## W on CdSe(10-10)
r2SCAN with HSE06 band edges results
remark: this method failed a lab check: a barrier's change between two contacts on one III–V crystal; this method failed a lab check: a barrier's change between two nitrides or other such compounds on Si or Ge
Schottky barrier Φn: -0.353 eV
Schottky barrier Φp: 1.77 eV

## cubic ScN(100) contacted by cubic Ir(111)
r2SCAN+rVV10 with HSE06 band edges results
remark: this method failed a lab check: a barrier's change between two metals on one substrate
Schottky barrier Φn: 0.102 eV
Schottky barrier Φp: 0.822 eV

## film of HfSb on a-Al2O3
r2SCAN with HSE06 band edges results
remark: a learned potential made the glass; doubtful
Schottky barrier Φp: 4.37 eV

## Fm-3m YP(100) on R-3m KLaTe2(11-20), fit 2
r2SCAN+rVV10 results
shortest interfacial contact distance: 3.11 Å
interface dipole potential step ΔV: 0.321 eV

## Immm CsO(011) on P-3m1 Nd2O2S(01-11)
r2SCAN+rVV10 with HSE06 band edges results
remark: 4f levels left out
valence band lineup (CsO measured from Nd2O2S): 2.91 eV
conduction band lineup (CsO measured from Nd2O2S): 2.25 eV

## cubic BeS(110) grown on tetragonal BaTiO3(110)
r2SCAN+rVV10 results
work of interfacial separation: 1.28 J/m^2
shortest interfacial contact distance: 1.56 Å
interface dipole potential step ΔV: 2.04 eV

## monoclinic GeNbTe6 [Pm]
DFT-r2SCAN results
shear modulus of elasticity: 13 GPa
Young modulus: 32 GPa

## TiSi2(111) [Fddd] grown on orthorhombic SrSn(001), coincidence cell 2
r2SCAN+rVV10 results
work of interfacial separation: 1.24 J/m^2
shortest interfacial contact distance: 2.63 Å
interfacial contact potential: 1.14 eV

## cubic SrTl(100) grown on rhombohedral ScAlCO(11-20)
r2SCAN+rVV10 results
remark: this method failed a lab check: work of separation
work of interfacial separation: 1.41 J/m^2

## orthorhombic TbMnSi2 [Cmcm]
DFT-r2SCAN results
remark: 4f levels left out
calculated E_gap: 0.00 eV

## cubic TiN(100) grown on tetragonal CuBSe2(110)
r2SCAN+rVV10 results
remark: this method failed a lab check: work of separation
work of interfacial separation: 0.519 J/m^2

## Ni(111) on Hf-ended SrHfO3(010) (orthorhombic perovskite structure)
r2SCAN+rVV10 results
remark: this method failed a lab check: a work of adhesion's change between two substrates
work of separation (WoS): 1.57 J/m^2
work of adhesion Wad (at most 2γ_metal): 1.57 J/m^2
Young's contact angle: 111 deg

## trigonal CaCd2As2(0001) grown on cubic Cs2TeBr6(111)
r2SCAN+rVV10 results
work of interfacial separation: 0.381 J/m^2
shortest interfacial contact distance: 3.03 Å
interface dipole potential step ΔV: 0.454 eV

## Pm-3m NdHg(110) on P213 FeSi(110)
r2SCAN+rVV10 results
shortest interfacial contact distance: 2.67 Å
interface dipole potential step ΔV: -1.83 eV

## Fm-3m BaO(100) on Pnnm OsSb2(010)
r2SCAN+rVV10 results
work of interfacial separation: 0.416 J/m^2
shortest interfacial contact distance: 3.71 Å
interface dipole potential step ΔV: -1.50 eV

## hexagonal Hf2S(0001) grown on InSe(0001) [P63/mmc]
r2SCAN+rVV10 results
shortest interfacial contact distance: 2.62 Å
interface dipole potential step ΔV: -1.00 eV